Simulation summary

Task: estimate the B3LYP result for α-bismuth telluride (remark: it relaxed far from the starting structure).
Answer: highest zone-centre mode frequency (LO/TO splitting included) 141 1/cm